formula	case	functional	remark	result
reaction Co(iPr-amd)2(g) + Si2H6(g) → CoSi2(s) + 2 CH3CCH(g) + 4 CH3CN(g) + C2H4(g) + 8 H2(g)	iPr-amd: N,N'-diisopropylacetamidinate	r²SCAN+rVV10//rev-vdW-DF2	this method missed its lab check, putting depositions too far uphill	electronic reaction energy 10.24 eV; reaction free energy with each gas at 1 bar (200 °C) -0.49 eV; reaction free energy with each gas at 1 bar (300 °C) -2.35 eV; reaction free energy with each gas at 1 bar (400 °C) -4.22 eV
peroxide-type STH defect (q = +2) in a-InGaZnO (In/Ga/Zn = 10/1/1)	on atoms within a few Å of an O site at the top of the valence band, originally bonded to In at 2.04 Å, In at 2.06 Å, In at 2.11 Å	HSE06 (relaxed in HSE06)	a learned potential made the glass; not checked against measurements, and a related check on crystals missed; one site in one model	effective correlation energy U -0.89 eV